Simulation summary

Task: estimate the HSE06 hybrid DFT result for magnesium germanium arsenide (space group #122).
Answer: calculated electronic band gap 1.5 eV

Q: What does optB88-vdW give for Au2Ag (space group Immm)?
A: The calculated electronic band gap is 0.0 eV.

Q: What does DFT-LDA give for PbAs2Te4 (space group R-3m) (remark: doubtful: the gap is so narrow that the bands may be crossed or inverted)?
A: The calculated electronic band gap is 0.1 eV.

Task: estimate the MN15 result for h-boron nitride (+2.4% biaxial strain in the (0001) plane).
Answer: calculated electronic band gap 6.9 eV
Experiment gives unstrained BN (hexagonal, P63/mmc) a band gap of 6.4 eV (approximate).